Simulation summary

When TiMn2In (P4/mmm) is calculated with PBEsol (remark: doubtful), the mean atomic volume is 14 Å³ per atom.
When GaAl5N5Sb (P3m1) is calculated with rev-vdW-DF2, the mean atomic volume is 13 Å³ per atom.